Calculated properties

stannite Cu2HgGeTe4 (I-42m), temperature: 300, mass of: Hg, mass: 112.4
functional: Boltzmann equation in r2SCAN+rVV10, with Hg's mass set to 112.4
remark: without scattering by electrons
lattice thermal conductivity along b at 300 K by the Boltzmann equation in r2SCAN, with one element's mass changed: 3.75 W/(m K)
lattice thermal conductivity along c at 300 K by the Boltzmann equation in r2SCAN, with one element's mass changed: 2.94 W/(m K)